Computed values

Formula & Symmetry & Method & Result \\
\hline
C1 Ga1 Hf1 Sc2 & P4/mmm & GGA-PBEsol & mass density 6.780 g/cc; mean NN distance 2.385 Å; cell parameter a 4.398 Å; unit-cell parameter c 4.433 Å; average Ga-site bond length (12 nearest neighbors) 3.118 Å \\
Ge1 Mg2 Si1 & Amm2 & r²SCAN & mass density 3.245 g/cc; mean NN distance 2.617 Å; cell parameter a 3.709 Å; lattice constant b 4.089 Å; unit-cell parameter c 10.08 Å; average Ge-site bond length (9 nearest neighbors) 2.797 Å \\